Crystal  Case  Theory  Remark  Mean metal–ligand bond length of surface OH species attached to 3 metal centres [Å]  Average Bader charge of surface OH bonded to 3 cations [e]  Mean cation–H<sub>2</sub>O bond distance for 1-fold coordinated H<sub>2</sub>O at the surface [Å]  Average Bader charge per surface H<sub>2</sub>O with 1 cation neighbor [e]
unsupported 8-cation-layer (110) slab cleaved from ferroelectric o-ZrO<sub>2</sub> (Pca21)  polar along c, each face carrying 3 H<sub>2</sub>O per 37 Å² surface cell  r²SCAN+rVV10  not checked against measurements  2.29  -0.70  2.25  -0.02